With r2SCAN+rVV10//rev-vdW-DF2, we obtain for CH3CH(CH3)OH on ruthenium(0001) with a chd precoverage of 1.9 per nm² (1.59 nm² cell, chd: 1,3-cyclohexadiene) (remark: the same calculation in rev-vdW-DF2 missed its lab check on clean surfaces; the clean surface's cell may differ in width) a change in adsorption energy relative to the clean surface (positive = weaker binding) of 0.34 eV.
Calculations on AlH(CH3)2 adsorbed on Al/Ni-terminated NiAl(110) precovered with 3.0 Me-amd per nm² (1.64 nm² cell, Me-amd: N,N'-dimethylacetamidinate) with rev-vdW-DF2 (remark: this method missed its lab check on clean surfaces; the clean surface's cell may differ in width) yield a change in adsorption energy relative to the clean surface (positive = weaker binding) of 0.84 eV.
With r2SCAN+rVV10//rev-vdW-DF2, we obtain for SiH3CH3 adsorbed on Si-terminated tetragonal MoSi2(112) precovered with 1.8 C6H6 per nm² (lateral cell area: 1.65 nm²) (remark: the same calculation in rev-vdW-DF2 missed its lab check on clean surfaces; the clean surface's cell may differ in width) a change in adsorption energy relative to the clean surface (positive = weaker binding) of -0.09 eV.
With r2SCAN+rVV10//rev-vdW-DF2, we obtain for Ti(CH3)Cl3* on Si-terminated C54-TiSi2(111) with 8.8 preadsorbed CH3* per nm² (lateral cell area: 1.36 nm²) (remark: the same calculation in rev-vdW-DF2 missed its lab check on clean surfaces; the surface itself rearranges; an adsorbed state may be short-lived; it may split as it lands; may include a further rebuilding of the surface; it binds differently on the clean surface) a change in adsorption energy relative to the clean surface (positive = weaker binding) of 0.63 eV.
With RPBE//rev-vdW-DF2, we obtain for SiCl4/NiSi(111) (Ni/Si termination, acac precoverage 1.9 × 10¹⁴ cm⁻²) (1.54 nm² cell, acac: acetylacetonate) (remark: the same calculation in rev-vdW-DF2 missed its lab check on clean surfaces; the clean surface's cell may differ in width) a change in adsorption energy relative to the clean surface (positive = weaker binding) of 0.04 eV.
Calculations on SiHI2 adsorbed on Si-terminated tetragonal WSi2(112) precovered with 4.8 CH3 per nm² (lateral cell area: 1.24 nm²) with optB88-vdW//rev-vdW-DF2 (remark: the same calculation in rev-vdW-DF2 missed its lab check on clean surfaces; the surface itself rearranges; the layer rearranges into a higher form than its reference, and a lower one may exist; an adsorbed state may be short-lived) yield a change in adsorption energy relative to the clean surface (positive = weaker binding) of 1.13 eV.
With rev-vdW-DF2, we obtain for CH3CH2O adsorbed on Mo(110) precovered with 2.3 (EtCp) per nm² (1.75 nm² cell) (remark: this method missed its lab check on clean surfaces; the clean surface's cell may differ in width) a change in adsorption energy relative to the clean surface (positive = weaker binding) of 0.31 eV.
Calculations on TiI4 adsorbed on the CH3CH(CH2)CH3-precovered Al-terminated Al3Ti(110) surface (3.6 CH3CH(CH2)CH3/nm²) (lateral cell area: 1.4 nm²) with rev-vdW-DF2 (remark: this method missed its lab check on clean surfaces; it may split as it lands; it binds differently on the clean surface) yield a change in adsorption energy relative to the clean surface (positive = weaker binding) of 1.64 eV.
With optB88-vdW//rev-vdW-DF2, we obtain for SiCl* on Si-terminated Mo3Si(110) precovered with 14.8 Si*/nm² (lateral cell area: 1.35 nm²) (remark: the same calculation in rev-vdW-DF2 missed its lab check on clean surfaces; the layer has a lower arrangement that the search missed; the clean surface was searched harder than the layer) a change in adsorption energy relative to the clean surface (positive = weaker binding) of 0.61 eV.
With r2SCAN+rVV10//rev-vdW-DF2, we obtain for RhCl(CO)2 adsorbed on the C2H5-precovered (4.0 nm⁻²), Al/Rh-terminated RhAl(110) surface (lateral cell area: 1.01 nm²) (remark: the same calculation in rev-vdW-DF2 missed its lab check on clean surfaces; an adsorbed state may be short-lived; it may split as it lands) a change in adsorption energy relative to the clean surface (positive = weaker binding) of 0.18 eV.
Calculations on atomic Cl adsorbed on Si-terminated CoSi2(111) precovered with 3.4 (EtCp) per nm² (lateral cell area: 1.49 nm²) with optB88-vdW//rev-vdW-DF2 (remark: the same calculation in rev-vdW-DF2 missed its lab check on clean surfaces; the layer rearranges into a lower form than its reference; the clean surface's cell may differ in width) yield a change in adsorption energy relative to the clean surface (positive = weaker binding) of 0.22 eV.
With optB88-vdW//rev-vdW-DF2, we obtain for hydrogen adatom on CN-precovered iridium (111) (6.2 × 10¹⁴ CN per cm²) (lateral cell area: 1.61 nm²) (remark: the same calculation in rev-vdW-DF2 missed its lab check on clean surfaces; the search may have missed a lower arrangement of the layer; the clean surface's cell may differ in width) a change in adsorption energy relative to the clean surface (positive = weaker binding) of 0.19 eV.
With r2SCAN+rVV10//rev-vdW-DF2, we obtain for CH3* on Co/Si-terminated CoSi(100) bearing 1.3 pre-adsorbed N,N′-diisopropylacetamidinate (iPr-amd) ligands per nm² (1.56 nm² cell, iPr-amd: N,N'-diisopropylacetamidinate) (remark: the same calculation in rev-vdW-DF2 missed its lab check on clean surfaces; the slab's lower magnetic state isn't used; the clean surface's cell may differ in width) a change in adsorption energy relative to the clean surface (positive = weaker binding) of 0.11 eV.
Calculations on AlH(CH3) adsorbate on the Al-terminated (100) surface of RuAl precovered with 2.5 C₂H₅C₅H₄ per nm² (lateral cell area: 1.61 nm²) with optB88-vdW//rev-vdW-DF2 (remark: the same calculation in rev-vdW-DF2 missed its lab check on clean surfaces; the layer rearranges into a higher form than its reference, and a lower one may exist; the search may have missed a lower arrangement of the layer; the clean surface's cell may differ in width) yield a change in adsorption energy relative to the clean surface (positive = weaker binding) of 0.17 eV.
Calculations on CH3O adsorbed on Rh(211) precovered with 1.7 (MeCp) per nm² (1.78 nm² cell) with r2SCAN+rVV10//rev-vdW-DF2 (remark: the same calculation in rev-vdW-DF2 missed its lab check on clean surfaces; the layer has a lower arrangement that the search missed; the slab's lower magnetic state isn't used; the clean surface's cell may differ in width) yield a change in adsorption energy relative to the clean surface (positive = weaker binding) of 0.09 eV.
Calculations on SiH2I2 adsorbed on the CH3O-precovered Si-terminated TaSi2(10-12) surface (7.9 CH3O/nm²) (lateral cell area: 1.53 nm²) with RPBE//rev-vdW-DF2 (remark: the same calculation in rev-vdW-DF2 missed its lab check on clean surfaces; the surface itself rearranges; the layer rearranges into a lower form than its reference; an adsorbed state may be short-lived; it may split as it lands; the layer has a lower arrangement that the search missed; the search may have missed a lower arrangement of the layer; may include a further rebuilding of the surface; it binds differently on the clean surface) yield a change in adsorption energy relative to the clean surface (positive = weaker binding) of 0.16 eV.